Computed values

Crystal & System & Theory & Remark & Electron-impact ionization rate coefficient (Maxwellian electrons, kT = 2 eV) [m³/s] & Electron-impact ionization rate coefficient (Maxwellian electrons, kT = 3 eV) [m³/s] & Electron-impact ionization rate coefficient (Maxwellian electrons, kT = 5 eV) [m³/s] & Electron-impact ionization rate coefficient (Maxwellian electrons, kT = 10 eV) [m³/s] \\
\hline
gaseous BCl(OH2) & name: aquachloroboron & binary-encounter-Bethe (BEB) theory on G0W0 levels//ωB97X-D3(BJ) & not checked against measurements & 1.3e-16 & 1.2e-15 & 8.9e-15 & 5e-14 \\
gaseous HfMe(NMe2) & name: (dimethylamido)(methyl)hafnium & binary-encounter-Bethe (BEB) theory on G0W0 levels//ωB97X-D3(BJ) & not checked against measurements; the spin-orbit correction may lower a closed shell slightly too much & 2.7e-15 & 1.2e-14 & 4.6e-14 & 1.7e-13 \\
gaseous C3F8 & name: octafluoropropane & binary-encounter-Bethe (BEB) theory on G0W0 levels//ωB97X-D3(BJ) & not checked against measurements & 1.8e-17 & 3.6e-16 & 5e-15 & 4.6e-14 \\
gaseous SnF3Br & name: bromotrifluorotin & binary-encounter-Bethe (BEB) theory on G0W0 levels//ωB97X-D3(BJ) & not checked against measurements & 7.7e-17 & 9.5e-16 & 8.4e-15 & 5.5e-14 \\
gaseous Cu(NHMe) & name: (methylamido)copper & binary-encounter-Bethe (BEB) theory on G0W0 levels//ωB97X-D3(BJ) & not checked against measurements & 5.6e-16 & 3.3e-15 & 1.7e-14 & 7.4e-14 \\
gaseous SiClI2 & name: chlorodiiodosilyl radical & binary-encounter-Bethe (BEB) theory on G0W0 levels//ωB97X-D3(BJ) & not checked against measurements & 8.4e-16 & 6.1e-15 & 3.5e-14 & 1.5e-13 \\
gaseous Hmmp & name: 1-methoxy-2-methyl-2-propanol & binary-encounter-Bethe (BEB) theory on G0W0 levels//ωB97X-D3(BJ) & not checked against measurements & 2.5e-16 & 2.5e-15 & 1.9e-14 & 1.1e-13 \\
gaseous MoH2Cl4 & name: tetrachlorodihydridomolybdenum & binary-encounter-Bethe (BEB) theory on G0W0 levels//ωB97X-D3(BJ) & not checked against measurements & 3.9e-16 & 3.7e-15 & 2.7e-14 & 1.4e-13 \\